DFT results

[mBEEF] Ga₂CuAsSe₂ (I-4m2), Bi_Se, substituted fraction x = 1/10: total spin magnetic moment of the cell = 0.995 μB, maximum local spin moment = 0.202 μB
[DFT (PBEsol)] Bi₂PdSrO₆ (R3), Lu_Sr, substituted fraction x = 1/4 (remark: doubtful): total spin magnetic moment of the cell = 0.481 μB, maximum local spin moment = 0.079 μB